First-principles data

formula	system	method	remark	A(⁷Li) principal value (smallest in magnitude) [MHz]	intermediate-magnitude principal component of the ⁷Li HFC tensor [MHz]	⁷Li principal hyperfine coupling constant of largest magnitude [MHz]
MgO	Li atom occupying a Mg lattice site (Li_Mg), charge +1, spin 1, about Cs symmetry, nucleus: Li with 6 O at 1.96 to 2.31 Å, part of the defect, 2.31 Å from the atom with the most spin	HSE	HSE06, which gave the structure, may spread the hole too far	-5.26	-6.43	-7.53